First-principles data

1. InGa3Se4 in Cm, no. 8: SCAN+rVV10 (remark: doubtful: it includes the strain energy of another functional's geometry) formation energy -0.59 eV per atom
2. ScTiNi (001) in Pnma, no. 62, 3.7 Å slab: HISS density of states within about 0.2 eV of the Fermi level 0.609 states/eV per atom